compound; symmetry; system; functional; exothermicity of the O₂ uptake reaction [eV per molecule]; first-step gravimetric O₂ capacity [%]
Os₁₀Sc₅Ta₃Zr₂; I4/mmm; species: O2; r²SCAN; 11.81; 0.7